Computed values

crystal	space group	method	result	experiment
LiMg6Rh	I4/mmm	DFT-r2SCAN	density 2.79 g/cm³; energy above competing phases 13 meV/atom; cohesive energy 2.36 eV/atom; states at Fermi level 0.33 per eV per atom	-
Ta3Ge	I-4	DFT-r2SCAN	density 14.79 g/cm³; energy above competing phases 19 meV/atom; cohesive energy 7.25 eV/atom; states at Fermi level 0.61 per eV per atom	density 14.83 g/cm³ (Fe3P type, X-ray density, X-ray powder diffraction)
CuAs2O6	C2/c	r2SCAN+U	density 5.74 g/cm³	-
Ni6O7	P-1	DFT-r2SCAN	density 6.32 g/cm³; energy above competing phases 49 meV/atom; cohesive energy 4.78 eV/atom	-
TiHf2O6	Pbcn	DFT-r2SCAN	density 8.09 g/cm³; energy above competing phases 25 meV/atom; cohesive energy 7.47 eV/atom	-
delta-Ni2Al3	P-3m1	DFT-r2SCAN	density 4.87 g/cm³; energy above competing phases -25 meV/atom; cohesive energy 4.66 eV/atom; states at Fermi level 0.23 per eV per atom	density 4.9 g/cm³
MgS	F-43m	DFT-r2SCAN	density 2.06 g/cm³; energy above competing phases 31 meV/atom; cohesive energy 3.98 eV/atom	MgS (Fm-3m): cohesive energy 185 kcal/mol (298 K); MgS (cubic, Fm-3m): density 2.68 g/cm³ (theoretical density)
Pt2Ge	I4/mmm	DFT-r2SCAN	density 15.42 g/cm³; energy above competing phases -33 meV/atom; cohesive energy 5.51 eV/atom; states at Fermi level 0.25 per eV per atom	-
InCo2Sc6	Immm	DFT-r2SCAN	density 4.56 g/cm³; energy above competing phases 18 meV/atom; cohesive energy 4.28 eV/atom; states at Fermi level 0.75 per eV per atom	-
ordered Mg0.2Zn0.8Te	P3m1	r2SCAN+rVV10	density 5.27 g/cm³; energy above competing phases 17 meV/atom; cohesive energy 2.72 eV/atom	-
Ir4Fe5	I4/mmm	DFT-r2SCAN	density 14.65 g/cm³; energy above competing phases 138 meV/atom; cohesive energy 5.81 eV/atom; states at Fermi level 0.76 per eV per atom	-
Sc2SiTe	I41/amd	DFT-HSE06	density 4.43 g/cm³; energy above competing phases 100 meV/atom	-
ZnCa3O	Imma	DFT-r2SCAN	density 3.03 g/cm³; energy above competing phases 51 meV/atom; cohesive energy 3.45 eV/atom; states at Fermi level 0.54 per eV per atom	-
Sn2Sc2Sr2O	I4/mmm	r2SCAN+rVV10	density 4.93 g/cm³; energy above competing phases -43 meV/atom; cohesive energy 4.73 eV/atom; states at Fermi level 0.05 per eV per atom	-
pyrochlore Hf2La2O7	Fd-3m	r2SCAN+rVV10	density 8.00 g/cm³; energy above competing phases -72 meV/atom; cohesive energy 7.70 eV/atom	density 7.84 g/cm³ (pyrochlore)
Sc3As2S	Immm	DFT-PBEsol	density 4.64 g/cm³; energy above competing phases -3 meV/atom; states at Fermi level 0.28 per eV per atom	-
SnP2Se6	R3	optB86b-vdW	density 4.69 g/cm³; energy above competing phases 4 meV/atom	-
ordered SiSe0.75S0.25	Pmn2_1	r2SCAN+rVV10	density 3.87 g/cm³; energy above competing phases 521 meV/atom; cohesive energy 3.71 eV/atom	-
Cu7Pd6	I4/mmm	DFT-r2SCAN	density 10.57 g/cm³; energy above competing phases 1 meV/atom; cohesive energy 4.11 eV/atom; states at Fermi level 0.33 per eV per atom	-
W4Ti	C2/m	DFT-r2SCAN	density 16.40 g/cm³; energy above competing phases 28 meV/atom; cohesive energy 7.37 eV/atom; states at Fermi level 0.55 per eV per atom	-
AgCaSi2	Cmcm	DFT-r2SCAN	density 4.32 g/cm³; energy above competing phases 42 meV/atom; cohesive energy 3.92 eV/atom; states at Fermi level 0.22 per eV per atom	-
ScBiTe3	R3m	r2SCAN+rVV10	density 6.55 g/cm³; energy above competing phases 23 meV/atom; cohesive energy 3.69 eV/atom	-
AgAlTe2	I-42d	DFT-r2SCAN	density 5.27 g/cm³; energy above competing phases -49 meV/atom; cohesive energy 3.19 eV/atom	-
CrIn3O6	Ia-3	r2SCAN+U	density 6.66 g/cm³; energy above competing phases 31 meV/atom	-